At the HSE level, triclinic In3Ga3NP4As (space group #1) (+1.5% (010) biaxial strain) shows a longest distance from Ga to its first shell of neighbours of 2.426 Å and a strain normal to the (010) plane of -1.066 %.